Relaxed structures from a DFT study of these cases:
- C on O's site with added H near the interface of amorphous HfO2 on amorphous InGaZn4O7
- C on O's site near the interface of amorphous HfO2 on amorphous InGaZn4O7

They can include metastable forms and reference structures, such as a clean host or a free molecule. Learned potentials proposed many of the starting structures, and made any amorphous part.

A periodic cell (CGa11HHf40In11O156Zn44, net moment 1 μB), relaxed in r2SCAN:
264
Lattice="11 0 0 0 11 0 0 0 26.5684" pbc="T T T"
O 4.388 8.601 0.132
O 10.947 7.102 0.55
O 2.952 6.459 0.653
In 1.476 2.505 0.829
O 6.768 8.954 0.928
O 9.721 9.482 0.88
Zn 7.34 7.098 1.117
Zn 0.159 10.772 1.054
O 6.185 5.529 1.318
Zn 5.916 1.78 1.414
O 1.287 4.464 1.456
Zn 2.867 8.349 1.452
O 1.87 9.95 1.469
O 5.184 10.968 1.514
In 7.992 10.494 1.589
O 10.867 1.563 2.016
Zn 4.436 6.008 1.959
Zn 3.338 0.045 2.13
Zn 10.169 7.916 2.177
O 7.808 1.426 2.313
O 2.654 1.849 2.44
Zn 5.535 9.138 2.531
O 5.426 3.213 2.587
O 8.915 4.105 2.684
Zn 6.941 4.346 2.693
Ga 9.31 2.338 2.782
O 8.43 7.249 2.786
O 4.242 7.781 2.873
Zn 1.478 5.168 3.193
O 3.462 5.4 3.592
O 0.124 6.503 3.634
O 7.067 9.95 3.589
Zn 1.011 1.821 3.677
In 3.745 3.204 3.717
O 10.266 9.175 3.925
O 4.045 10.529 3.973
In 9.049 5.703 4.115
Zn 5.814 0.251 4.363
O 1.723 3.517 4.402
O 9.969 1.852 4.521
Zn 8.228 8.686 4.47
O 7.1 4.86 4.624
Ga 3.621 7.017 4.606
O 2.201 8.342 4.562
Ga 0.414 7.948 4.751
Zn 10.186 10.924 4.792
O 1.354 0.301 5.002
O 5.028 2.047 5.027
Ga 2.775 10.018 5.132
Zn 6.379 3.339 5.47
O 8.275 7.181 5.673
O 5.063 7.367 5.7
O 10.06 4.965 5.847
Zn 1.078 4.715 5.879
Zn 9.596 3.075 6.077
Zn 6.532 6.125 6.088
O 8.886 10.299 6.137
O 2.423 6.106 6.223
O 6.002 10.828 6.372
Ga 1.177 1.361 6.574
O 0.1 7.896 6.56
O 7.781 2.387 6.719
Zn 5.373 8.964 6.731
Zn 4.67 1.296 6.761
Ga 7.674 0.46 6.942
O 0.552 3.077 6.894
O 5.349 4.493 6.871
O 3.298 9.473 6.873
In 9.465 6.56 7.325
O 2.837 1.117 7.369
Zn 10.301 9.535 7.421
H 9.841 1.151 7.473
Zn 3.708 5.298 7.475
Zn 2.005 7.704 7.504
C 10.751 0.57 7.612
O 7.63 5.511 7.968
O 6.347 8.332 8.344
In 6.579 3.643 8.409
Ga 2.676 10.486 8.443
O 5.216 2.011 8.497
Zn 0.659 3.893 8.707
O 10.681 5.567 8.733
O 1.283 9.244 8.672
O 7.67 0.26 8.762
O 3.428 6.949 8.84
O 9.403 8.386 8.774
O 2.63 4.17 8.877
Zn 3.302 2.367 9.207
Zn 4.642 8.352 9.445
Ga 0.219 0.942 9.463
Zn 5.737 0.545 9.629
In 6.75 6.458 9.603
O 4.179 10.241 9.582
O 2.044 0.781 9.822
In 7.702 9.341 9.812
O 10.742 2.647 9.873
O 5.336 4.912 10.013
In 10.931 8.987 10.348
O 7.363 3.124 10.401
In 3.277 5.531 10.441
Zn 8.256 1.349 10.464
Ga 10.292 5.93 10.467
O 10.114 10.929 10.502
O 8.434 6.127 10.879
O 6.051 7.998 10.854
O 4.071 2.109 11.035
O 0.567 7.138 11.023
O 6.887 10.991 11.111
Zn 5.565 3.375 11.355
O 8.927 8.877 11.519
In 3.321 10.996 11.524
Zn 8.416 4.271 11.639
O 10.411 4.585 11.747
Zn 10.758 2.648 11.811
O 1.583 9.787 11.894
O 2.28 4.604 12.071
O 3.713 6.897 12.087
Zn 2.065 7.952 12.172
O 9.058 1.632 12.325
Zn 9.378 10.644 12.302
Zn 2.733 2.676 12.392
Zn 8.297 7.384 12.552
Ga 5.165 7.957 12.575
O 4.703 9.746 12.576
O 1.015 1.819 12.983
Zn 6.363 10.793 12.963
Zn 0.563 5.45 13.089
O 5.132 4.02 13.159
O 6.542 7.032 13.419
O 3.704 0.943 13.454
O 8.164 4.12 13.565
Zn 3.475 5.125 13.608
Zn 1.038 10.871 13.69
O 6.527 1.625 13.803
O 1.382 7.122 13.772
Ga 8.254 2.293 13.9
O 9.546 6.669 13.884
O 10.209 9.975 13.9
Zn 6.463 5.093 13.982
Zn 10.739 8.123 14.345
O 7.163 9.595 14.288
O 2.937 3.213 14.387
O 10.921 4.266 14.638
Zn 4.066 10.268 14.6
Hf 4.788 2.243 14.684
O 4.515 8.216 14.714
O 2.171 9.725 14.868
Hf 1.126 2.692 14.993
O 9.317 1.531 15.199
Hf 9.266 5.258 15.338
O 3.101 5.761 15.431
Hf 2.578 7.719 15.417
Hf 8.74 10.323 15.393
Hf 6.505 7.849 15.532
O 0.978 0.857 15.613
O 7.252 5.896 15.614
O 4.746 0.691 16.021
O 5.093 3.774 16.035
O 8.464 8.343 16.12
O 8.184 3.751 16.224
O 0.645 7.937 16.16
O 7.522 0.468 16.543
O 10.245 9.992 16.644
O 1.836 3.313 16.811
Hf 1.308 10.273 16.872
O 5.366 6.57 17.013
O 5.869 9.105 17.013
Hf 3.381 4.644 17.122
O 9.805 6.017 17.116
Hf 8.725 2.067 17.236
O 2.904 8.779 17.179
Hf 6.595 4.714 17.378
Hf 10.105 8.017 17.481
Hf 5.833 0.074 17.667
O 1.943 0.69 18.092
O 10.243 3.509 18.062
Hf 4.463 7.923 18.194
O 10.152 1.024 18.3
O 7.235 2.867 18.336
O 2.963 6.233 18.321
Hf 0.903 2.298 18.516
O 4.878 4.269 18.499
O 7.679 5.811 18.739
O 0.35 9.366 18.65
O 8.75 8.657 18.922
O 7.489 0.289 19.005
O 4.721 9.878 18.972
O 5.082 1.487 19.208
O 2.305 3.797 19.222
Hf 9.563 5.107 19.183
O 0.251 6.806 19.296
Hf 9.348 10.599 19.572
O 5.622 7.41 19.834
Hf 4.179 3.225 20.087
Hf 1.823 5.662 20.091
Hf 7.199 1.983 20.323
Hf 7.651 7.678 20.297
O 8.642 3.629 20.382
Hf 1.068 8.776 20.392
O 0.621 1.987 20.515
O 2.734 7.556 20.63
O 2.388 10.309 20.58
Hf 4.349 10.965 20.565
O 10.936 4.659 20.741
O 8.974 1.113 20.85
O 8.964 6.389 20.942
O 5.887 3.41 21.109
O 10.865 10.336 21.055
O 3.327 1.665 21.186
O 3.559 4.986 21.2
O 8.336 9.506 21.288
O 6.155 0.509 21.434
Hf 10.005 2.734 21.569
Hf 4.68 7.358 21.675
Hf 1.575 0.72 21.85
O 4.704 9.429 21.89
O 10.947 7.965 22.059
O 6.7 7.967 22.163
O 1.393 5.915 22.318
Hf 10.201 5.885 22.477
O 5.736 5.868 22.648
O 7.843 2.521 22.669
Hf 6.589 10.021 22.714
O 1.709 3.21 22.93
Hf 9.884 9.855 22.855
O 10.827 1.135 22.952
Hf 6.529 4.052 22.978
O 1.607 9.705 23.011
Hf 2.928 4.638 23.141
O 10.289 3.928 23.206
O 8.267 5.471 23.448
O 3.566 7.289 23.368
Hf 1.534 7.689 23.461
O 4.611 3.46 23.625
O 8.277 10.871 23.56
O 2.369 0.966 23.787
O 8.835 8.247 23.78
Hf 7.101 7.063 24.101
O 5.72 0.581 24.237
Hf 0.522 2.454 24.489
O 10.952 6.707 24.479
O 6.057 8.878 24.507
Hf 7.75 1.49 24.655
O 2.451 5.664 24.847
O 10.763 9.673 24.753
Hf 4.061 1.863 24.854
Zn 9.126 4.129 24.902
O 7.17 3.559 24.976
Hf 1.833 10.412 25.011
O 9.535 2.082 25.113
O 5.592 6.098 25.259
O 2.13 8.392 25.288
Hf 3.904 7.146 25.472
O 2.388 2.909 25.56
Hf 9.844 8.086 25.646
O 10.975 4.097 25.734
O 3.658 0.011 25.776
O 8.179 6.994 25.916
O 0.813 0.872 26.05
Hf 5.558 10.167 26.069
O 7.288 0.373 26.319
Zn 5.902 4.386 26.271
O 5.095 2.594 26.382
Hf 1.086 5.634 26.394

A periodic cell (CGa11HHf40In11O156Zn44, net moment 1 μB), relaxed in r2SCAN:
264
Lattice="11 0 0 0 11 0 0 0 26.5684" pbc="T T T"
O 4.395 8.614 0.132
O 10.955 7.112 0.548
O 2.957 6.476 0.647
In 1.484 2.526 0.819
O 6.774 8.97 0.927
O 9.736 9.488 0.91
Zn 0.168 10.792 1.048
Zn 7.341 7.116 1.109
O 6.19 5.55 1.306
Zn 5.925 1.792 1.409
Zn 2.869 8.366 1.449
O 1.294 4.483 1.455
O 1.871 9.965 1.488
O 5.183 10.985 1.51
In 7.998 10.51 1.587
Zn 4.445 6.036 1.949
O 10.878 1.584 2.007
Zn 3.339 0.067 2.14
Zn 10.198 7.912 2.186
O 7.822 1.441 2.309
O 2.671 1.88 2.424
Zn 5.527 9.166 2.525
O 5.444 3.229 2.577
O 8.915 4.129 2.674
Zn 6.946 4.375 2.683
Ga 9.321 2.364 2.769
O 8.442 7.256 2.78
O 4.245 7.801 2.872
Zn 1.491 5.195 3.192
O 3.482 5.422 3.578
O 0.126 6.526 3.623
O 7.062 9.96 3.587
Zn 1.032 1.877 3.671
In 3.756 3.234 3.699
O 10.257 9.171 4.007
O 4.051 10.534 3.977
In 9.06 5.702 4.123
Zn 5.811 0.262 4.376
O 1.74 3.559 4.394
Zn 8.195 8.63 4.381
O 9.997 1.895 4.5
O 7.085 4.923 4.606
Ga 3.643 7.028 4.608
O 2.205 8.346 4.576
Zn 10.254 10.966 4.691
Ga 0.426 7.932 4.791
O 1.391 0.352 4.959
O 5.033 2.081 5.018
Ga 2.769 10.033 5.132
Zn 6.353 3.41 5.456
O 8.306 7.208 5.675
O 5.079 7.418 5.702
O 10.062 4.953 5.846
Zn 1.083 4.694 5.901
O 8.746 10.649 6.023
Zn 9.605 3.055 6.1
Zn 6.541 6.171 6.103
O 2.477 6.064 6.21
O 5.931 10.884 6.394
Ga 1.143 1.316 6.605
O 0.193 7.723 6.599
Zn 4.61 1.367 6.748
H 9.467 10.628 6.72
O 7.746 2.519 6.751
Zn 5.369 9.004 6.758
O 0.521 3.033 6.893
O 5.355 4.506 6.87
O 3.259 9.481 6.886
Ga 7.518 0.655 6.99
In 9.465 6.518 7.339
O 2.83 1.145 7.41
Zn 3.711 5.239 7.492
Zn 2.141 7.634 7.513
C 10.941 0.181 7.569
Zn 10.712 9.275 7.67
O 7.604 5.553 7.97
In 6.568 3.677 8.43
O 6.375 8.386 8.358
O 5.239 2.014 8.495
Ga 2.648 10.479 8.473
Zn 0.633 3.834 8.72
O 10.667 5.505 8.747
O 7.704 0.304 8.761
O 3.525 6.909 8.846
O 9.458 8.273 8.835
O 1.432 9.063 8.849
O 2.61 4.146 8.887
Zn 3.278 2.333 9.207
Ga 0.14 0.889 9.359
Zn 4.668 8.38 9.466
In 6.754 6.479 9.628
O 4.176 10.258 9.595
Zn 5.727 0.561 9.667
O 1.986 0.753 9.845
O 10.645 2.575 9.827
In 7.778 9.365 9.78
O 5.349 4.907 10.023
Zn 8.275 1.377 10.45
O 7.357 3.131 10.415
In 3.292 5.509 10.446
Ga 10.281 5.914 10.465
In 10.968 8.97 10.501
O 10.095 10.889 10.495
O 8.43 6.111 10.901
O 6.057 8.004 10.87
O 4.069 2.092 11.024
O 0.559 7.08 11.102
O 6.915 10.983 11.104
Zn 5.566 3.363 11.362
O 8.924 8.865 11.543
In 3.292 10.988 11.528
Zn 8.425 4.255 11.654
O 10.417 4.54 11.727
Zn 10.771 2.601 11.767
O 1.577 9.749 11.946
O 2.287 4.59 12.069
O 3.732 6.868 12.107
Zn 2.1 7.919 12.208
O 9.055 1.629 12.326
Zn 9.332 10.651 12.305
Zn 2.737 2.667 12.393
Zn 8.29 7.37 12.563
Ga 5.171 7.954 12.583
O 4.691 9.74 12.574
Zn 6.358 10.786 12.949
O 1.015 1.81 12.98
Zn 0.549 5.451 13.064
O 5.132 4.009 13.163
O 6.539 7.024 13.434
O 3.702 0.941 13.451
O 8.165 4.117 13.579
Zn 3.475 5.124 13.61
Zn 1.022 10.87 13.715
O 6.526 1.618 13.799
O 1.387 7.107 13.8
Ga 8.254 2.288 13.901
O 9.551 6.662 13.888
O 10.198 9.97 13.894
Zn 6.462 5.083 13.992
Zn 10.742 8.12 14.349
O 7.154 9.593 14.285
O 2.938 3.211 14.389
O 10.924 4.268 14.637
Zn 4.062 10.266 14.602
Hf 4.789 2.24 14.683
O 4.509 8.218 14.723
O 2.17 9.723 14.885
Hf 1.125 2.694 14.987
O 9.314 1.527 15.2
Hf 9.271 5.253 15.343
O 3.111 5.758 15.437
Hf 2.578 7.714 15.437
Hf 8.732 10.321 15.389
Hf 6.5 7.843 15.538
O 0.973 0.86 15.617
O 7.256 5.892 15.621
O 4.743 0.69 16.022
O 5.098 3.769 16.037
O 8.459 8.342 16.12
O 8.188 3.75 16.233
O 0.643 7.942 16.171
O 7.516 0.47 16.539
O 10.239 9.994 16.639
O 1.833 3.313 16.809
Hf 1.304 10.275 16.877
O 5.37 6.574 17.017
O 5.867 9.107 17.015
Hf 3.383 4.638 17.122
O 9.808 6.02 17.123
Hf 8.723 2.062 17.239
O 2.899 8.781 17.198
Hf 6.599 4.715 17.382
Hf 10.096 8.023 17.478
Hf 5.832 0.076 17.666
O 1.947 0.691 18.094
O 10.244 3.51 18.068
Hf 4.466 7.927 18.199
O 10.158 1.025 18.297
O 7.238 2.871 18.341
O 2.965 6.231 18.317
Hf 0.906 2.301 18.512
O 4.882 4.271 18.501
O 7.68 5.814 18.743
O 0.334 9.379 18.655
O 8.743 8.663 18.922
O 7.497 0.298 18.999
O 4.727 9.88 18.977
O 5.084 1.489 19.208
O 2.31 3.798 19.219
Hf 9.565 5.108 19.184
O 0.264 6.821 19.306
Hf 9.355 10.601 19.571
O 5.627 7.413 19.836
Hf 4.183 3.227 20.088
Hf 1.831 5.666 20.087
Hf 7.204 1.987 20.322
Hf 7.654 7.681 20.298
O 8.644 3.636 20.386
Hf 1.068 8.773 20.387
O 0.624 1.99 20.513
O 2.743 7.56 20.626
O 2.392 10.307 20.581
Hf 4.352 10.968 20.566
O 10.941 4.665 20.74
O 8.981 1.119 20.848
O 8.972 6.395 20.941
O 5.892 3.413 21.109
O 10.871 10.339 21.056
O 3.329 1.668 21.185
O 3.563 4.988 21.2
O 8.343 9.512 21.289
O 6.161 0.514 21.433
Hf 10.01 2.739 21.567
Hf 4.685 7.366 21.675
Hf 1.577 0.723 21.845
O 4.71 9.435 21.893
O 10.952 7.969 22.06
O 6.707 7.974 22.164
O 1.399 5.922 22.318
Hf 10.208 5.89 22.473
O 5.741 5.875 22.646
O 7.848 2.526 22.669
Hf 6.597 10.028 22.713
O 1.71 3.216 22.922
Hf 9.892 9.862 22.857
O 10.831 1.14 22.951
Hf 6.535 4.059 22.974
O 1.6 9.712 23.014
Hf 2.931 4.641 23.14
O 10.293 3.934 23.206
O 8.274 5.479 23.447
O 3.572 7.306 23.368
Hf 1.54 7.694 23.461
O 4.616 3.466 23.62
O 8.283 10.879 23.56
O 2.374 0.973 23.78
O 8.842 8.255 23.781
Hf 7.108 7.071 24.099
O 5.726 0.589 24.236
Hf 0.526 2.462 24.483
O 10.957 6.715 24.481
O 6.063 8.886 24.508
Hf 7.756 1.5 24.651
Hf 4.066 1.87 24.848
O 2.458 5.678 24.841
O 10.761 9.689 24.764
Zn 9.132 4.138 24.902
O 7.175 3.569 24.974
Hf 1.836 10.422 25.006
O 9.54 2.092 25.114
O 5.597 6.109 25.256
O 2.133 8.403 25.288
O 2.395 2.925 25.547
Hf 3.912 7.161 25.468
Hf 9.852 8.095 25.647
O 10.983 4.105 25.734
O 3.661 0.019 25.771
O 8.187 7.005 25.915
O 0.823 0.886 26.047
Hf 5.563 10.179 26.067
O 7.293 0.385 26.318
Zn 5.904 4.396 26.266
O 5.097 2.604 26.377
Hf 1.094 5.646 26.389

A periodic cell (CGa11HHf40In11O156Zn44, net moment 1 μB), relaxed in r2SCAN:
264
Lattice="11 0 0 0 11 0 0 0 26.5684" pbc="T T T"
O 4.373 8.626 0.106
O 2.949 6.465 0.631
O 10.95 7.148 0.586
In 1.495 2.557 0.778
O 6.741 8.95 0.925
O 9.696 9.526 0.911
Zn 0.129 10.819 1.028
Zn 7.336 7.105 1.13
O 1.285 4.5 1.409
O 6.206 5.51 1.384
Zn 2.845 8.363 1.425
O 1.859 9.977 1.358
O 5.21 0.009 1.488
Zn 5.893 1.837 1.452
In 7.94 10.512 1.604
Zn 4.434 6.021 1.942
Zn 3.337 0.061 2.038
O 10.886 1.601 1.992
O 7.808 1.488 2.233
Zn 10.164 8.022 2.207
O 2.66 1.871 2.373
Zn 5.499 9.147 2.529
Ga 9.325 2.352 2.717
O 8.973 4.144 2.668
Zn 7.012 4.329 2.735
O 5.496 3.198 2.766
O 8.44 7.279 2.781
O 4.208 7.776 2.847
Zn 1.478 5.209 3.13
Zn 0.994 1.833 3.641
O 3.455 5.398 3.576
O 7.02 9.969 3.564
In 3.676 3.206 3.683
O 0.151 6.519 3.686
O 4.029 10.47 3.874
O 10.286 9.23 3.98
In 9.126 5.772 4.08
O 1.655 3.551 4.344
Zn 5.745 0.228 4.373
O 9.87 1.898 4.507
Ga 3.619 7.019 4.6
O 2.2 8.352 4.556
Zn 8.207 8.776 4.557
O 7.354 4.584 4.796
Ga 0.416 7.995 4.789
O 1.428 0.384 4.94
O 4.81 1.976 5.047
Zn 10.177 10.986 4.988
Ga 2.784 10.036 5.095
Zn 6.085 3.312 5.444
Zn 8.89 3.262 5.588
O 8.3 7.128 5.639
O 5.117 7.323 5.643
Zn 1.096 4.813 5.779
O 10.075 4.84 5.856
O 8.668 10.242 6.007
Zn 6.584 6.074 6.117
O 2.45 6.137 6.213
O 5.914 10.788 6.366
Ga 1.211 1.301 6.589
O 0.081 7.846 6.589
O 7.562 2.333 6.705
Zn 5.333 8.914 6.725
Zn 4.652 1.233 6.821
H 10.867 3.242 6.792
O 3.28 9.493 6.844
Ga 7.6 0.422 6.926
O 5.328 4.514 6.862
O 0.814 3.142 6.983
In 9.481 6.502 7.328
O 2.844 1.131 7.43
Zn 10.115 9.499 7.363
C 10.909 0.271 7.514
Zn 3.711 5.327 7.504
Zn 2.002 7.705 7.53
O 7.635 5.476 7.953
O 6.334 8.294 8.324
In 6.574 3.613 8.403
O 5.205 2.011 8.525
Ga 2.662 10.476 8.475
O 7.647 0.224 8.74
O 10.703 5.554 8.753
O 3.494 6.909 8.833
O 9.358 8.321 8.758
O 1.475 9.1 8.843
Zn 0.758 3.949 8.907
O 2.687 4.174 8.934
Zn 3.293 2.335 9.234
Ga 0.177 0.929 9.322
Zn 4.638 8.365 9.451
In 6.758 6.456 9.586
O 4.195 10.255 9.591
Zn 5.74 0.552 9.662
O 2.005 0.78 9.844
O 10.718 2.622 9.82
In 7.688 9.329 9.813
O 5.386 4.892 10.025
In 10.93 9.001 10.294
Zn 8.294 1.317 10.439
O 7.382 3.085 10.391
O 10.089 10.944 10.442
In 3.355 5.534 10.477
Ga 10.275 5.951 10.479
O 6.067 8.004 10.845
O 8.424 6.108 10.879
O 4.079 2.095 11.056
O 0.518 7.162 11.058
O 6.911 10.989 11.116
Zn 5.594 3.34 11.365
O 8.941 8.878 11.501
In 3.301 10.994 11.532
Zn 8.44 4.237 11.616
O 10.437 4.558 11.711
Zn 10.773 2.6 11.767
O 1.566 9.806 11.932
O 2.309 4.611 12.082
O 3.715 6.943 12.064
Zn 2.044 7.963 12.154
O 9.078 1.617 12.324
Zn 9.417 10.633 12.284
Zn 2.742 2.674 12.403
Zn 8.305 7.39 12.536
Ga 5.175 7.976 12.572
O 4.717 9.764 12.576
O 1.021 1.825 12.987
Zn 6.383 10.798 12.966
Zn 0.575 5.436 13.066
O 5.139 4.019 13.159
O 6.553 7.044 13.407
O 3.708 0.947 13.473
O 8.176 4.111 13.545
Zn 3.475 5.1 13.647
Zn 1.042 10.87 13.697
O 6.537 1.63 13.805
O 1.398 7.109 13.763
Ga 8.271 2.283 13.892
Zn 6.479 5.103 13.948
O 9.551 6.664 13.861
O 10.212 9.967 13.907
Zn 10.749 8.111 14.33
O 7.173 9.6 14.302
O 2.943 3.212 14.398
O 10.931 4.264 14.626
Zn 4.077 10.272 14.597
Hf 4.798 2.241 14.692
O 4.529 8.218 14.707
O 2.183 9.732 14.877
Hf 1.128 2.687 14.996
O 9.326 1.529 15.202
Hf 9.266 5.249 15.307
Hf 2.589 7.72 15.398
Hf 8.759 10.309 15.411
O 3.106 5.762 15.455
Hf 6.522 7.852 15.528
O 0.976 0.855 15.627
O 7.25 5.892 15.593
O 4.762 0.692 16.029
O 5.087 3.772 16.051
O 0.655 7.928 16.145
O 8.478 8.332 16.122
O 8.18 3.749 16.211
O 7.543 0.458 16.564
O 10.26 9.975 16.677
O 1.842 3.307 16.817
Hf 1.321 10.256 16.873
O 5.38 6.57 17.015
O 5.884 9.103 17.022
Hf 3.379 4.646 17.147
O 9.796 5.998 17.082
Hf 8.737 2.074 17.229
O 2.922 8.763 17.165
Hf 6.6 4.718 17.365
Hf 10.137 7.981 17.489
Hf 5.841 0.071 17.673
O 1.948 0.669 18.107
O 10.249 3.499 18.056
Hf 4.477 7.926 18.186
O 10.149 1.014 18.309
O 7.245 2.867 18.331
O 2.974 6.239 18.359
Hf 0.907 2.281 18.513
O 4.891 4.283 18.509
O 7.69 5.829 18.734
O 0.429 9.295 18.652
O 8.782 8.648 18.929
O 7.473 0.276 19.03
O 4.709 9.886 18.977
O 5.096 1.496 19.219
O 2.308 3.802 19.219
Hf 9.581 5.107 19.166
O 0.201 6.708 19.232
Hf 9.329 10.601 19.583
O 5.611 7.4 19.84
Hf 4.184 3.239 20.091
Hf 1.804 5.658 20.098
Hf 7.199 1.996 20.322
Hf 7.654 7.651 20.27
O 8.643 3.63 20.381
Hf 1.097 8.833 20.435
O 0.612 1.987 20.509
Hf 4.371 10.982 20.578
O 2.698 7.543 20.694
O 2.406 10.338 20.651
O 10.928 4.652 20.758
O 8.967 1.123 20.856
O 8.957 6.374 20.948
O 5.894 3.429 21.114
O 10.852 10.352 21.054
O 3.345 1.689 21.185
O 3.53 4.951 21.242
O 8.329 9.503 21.288
O 6.166 0.524 21.458
Hf 10.001 2.745 21.565
Hf 4.688 7.349 21.691
Hf 1.587 0.784 21.884
O 4.75 9.42 21.866
O 10.952 7.941 22.049
O 6.725 7.927 22.152
O 1.38 5.876 22.347
Hf 10.186 5.889 22.481
O 7.844 2.538 22.682
O 5.711 5.871 22.705
Hf 6.649 9.984 22.665
O 1.645 3.101 22.856
Hf 9.936 9.864 22.887
O 10.816 1.124 22.98
Hf 6.507 4.05 22.99
O 1.49 9.707 23.039
O 10.271 3.931 23.219
Hf 2.856 4.541 23.151
O 3.587 7.397 23.389
O 8.259 5.474 23.469
Hf 1.548 7.669 23.456
O 8.295 10.879 23.543
O 4.586 3.447 23.622
O 2.449 0.911 23.786
O 8.853 8.257 23.792
Hf 7.11 7.075 24.121
O 5.711 0.639 24.283
Hf 0.457 2.475 24.497
O 10.954 6.731 24.507
O 6.092 8.907 24.484
Hf 7.745 1.479 24.641
O 2.443 5.698 24.8
O 10.726 9.737 24.828
Hf 4.07 1.861 24.882
Zn 9.088 4.152 24.916
O 7.13 3.549 24.99
Hf 1.825 10.416 25.042
O 9.509 2.114 25.155
O 5.609 6.13 25.314
O 2.095 8.39 25.295
O 2.356 2.973 25.462
Hf 3.907 7.162 25.46
O 10.949 4.143 25.73
Hf 9.841 8.117 25.674
O 3.65 0.04 25.828
O 8.187 7.005 25.934
O 0.817 0.926 26.037
Hf 5.567 10.183 26.059
O 7.316 0.34 26.29
Zn 5.897 4.408 26.293
Hf 1.068 5.693 26.356
O 5.013 2.662 26.465
